Computed values

Compound & Space group & Method & Result \\
\hline
MgAs2 & I4122 & PBEsol+D3 & single-crystal elastic constant C13 34.61 GPa; single-crystal elastic constant C33 91.35 GPa; single-crystal elastic constant C44 25.11 GPa; ν_H 0.344 \\
AlPd2Ta & Cmmm & PET-OMAD-S (machine-learned potential) & highest Γ-point phonon frequency of the simulation cell 328.9 cm⁻¹ \\